DFT results

r2SCAN+rVV10 gives La at the Al position in ordered AlSb0.5As0.5 [P-4m2] (chemically ordered alloy) a distance from the La atom to its nearest neighbour, As (charge 0) of 2.84 Å and a displacement of the La atom from the lattice site (charge 0) of 0.99 Å.

DFT (r2SCAN) gives a H–Cl defect pair (H_{i}–Cl_{S}) in 2H-molybdenum(IV) sulfide (2H polytype, at the measured lattice, charge -1, Cs symmetry, local vibrational mode: the highest of 4, mainly a stretch of Mo-H) a harmonic wavenumber of 1340 cm-1, a harmonic wavenumber (72-site cell, one k-point) of 1312 cm-1 and a harmonic wavenumber (D in place of the defect's H) of 955 cm-1.

r2SCAN on r2SCAN+rVV10 geometries predicts that a surface Ta atom (bonded to 5 O, and to O of the adsorbate; 1.9 Å below the adsorbate-free surface's top heavy atom) beside reacted acetic acid (split into C2H3O2 (on Ta) and H (on O)) on amorphous Ta2O5 surface at a coverage of 4.7 OH per nm² (adsorbed at an areal density of 0.79/nm²) (remark: one small patch, and a learned potential made the glass; the surface is metastable, as it has a lower form; other products may be lower) has a Bader charge of Ta (ground state) of 2.97 e and a Bader charge of Ta (with the core hole, counting its charge) of 2.85 e.

DFT (r2SCAN) gives an O atom (bonded to 3 In and 1 Ga; 3.01 Å from the defect) at an O vacancy holding one H (charge +1; as H on metal; the missing O was bonded to 4 In; nearest metals In at 2.2 Å, In at 2.3 Å, In at 2.3 Å, In at 2.4 Å and In at 3.6 Å) in amorphous oxide of In and Ga in the atomic ratio 3:1 (remark: not checked against measurements; a learned potential made the glass; without the cell's charged background, about 0.2 eV higher per unit of positive charge; with the core hole its sign may differ) an initial-state O 1s binding-energy shift (relative to its element's mean in the defect-free film) of -0.03 eV and an initial-state O 1s binding-energy shift (relative to the same atom without the defect) of -0.47 eV.